| Compound | Symmetry | Case | Theory | Remark | Result |
|---|---|---|---|---|---|
| hexagonal GaN | - | Mn substitutional on Ga neighboring an Al substitutional on Ga (Mn_Ga–Al_Ga), charge 0, spin 2, about Cs symmetry, nucleus: Ga with 4 N at 1.94 to 1.95 Å, 3.2 Å from the atom with the most spin, mean of 2 alike | HSE06 | the sign means little, as η is near 1 | nuclear quadrupole coupling constant (NQCC) of gallium-69 -3.22 MHz; EFG asymmetry parameter η 0.91 |
| β-Ga2O3 | C2/m | missing Ga atom neighboring a Be substitutional on Ga (v_Ga–Be_Ga), charge -1, spin 1/2, on the Ga site with 4 O at a mean 1.84 Å and the Ga site with 6 O at a mean 2.00 Å, about C1 symmetry, nucleus: Ga with 4 O at 1.80 to 1.97 Å, 2.78 Å from the atom with the most spin | DD-PBE0 on HSE06 geometries | this charge is never the stable one; the ground state is unsure | nuclear quadrupole coupling constant (NQCC) of gallium-69 48.8 MHz; ∫(ρ↑ − ρ↓) dV over the atom's Voronoi cell -0.002 electrons |